DFT results

the reaction CH3CHCH* → CH2CHCH* + H* on Ir(100)
functional: rev-vdW-DF2
r(C···H) of the scissile bond in the transition structure: 1.38 Å
magnitude of the imaginary frequency at the transition state in the rigid-slab approximation: 611 cm⁻¹
q$_{ads}$(TS), net Bader charge: -0.20 e
zero-point vibrational energy correction to the forward reaction barrier: -0.10 eV